Simulation summary

- SiC3 [No. 115]: DFT-LDA softest optical mode frequency at q = 0 (negative if unstable) 476.7 cm^-1, direction-averaged optical dielectric constant 7.084, long-wavelength refractive index n_∞ averaged over polarisation directions 2.662
- Nb2NPO [No. 10]: PET-OMAD-S (machine-learned potential) softest optical mode frequency at q = 0 (negative if unstable) -60.23 cm^-1